compound; space group; functional; remark; excess enthalpy over a mechanical mixture of P4/mmm HgBa2CuO4 and P4/mmm ZnBa2CuO4 [meV per atom]
tetragonal ZnHgBa4Cu2O8; I4/mmm; PBEsol+D3(BJ); doubtful: it includes the strain energy of another functional's geometry; 1.573